crystal  symmetry  functional  absorption of a small sphere in water (400 to 700 nm) [μm²/μm³]  absorption of a small sphere in water (700 to 1350 nm) [μm²/μm³]
Mg$_{13}$Al$_{14}$  Im$\bar{3}$m, cubic  r²SCAN  3.8  1.1
NbNiCu  P$\bar{6}$m2, hexagonal  r²SCAN  9.3  4.4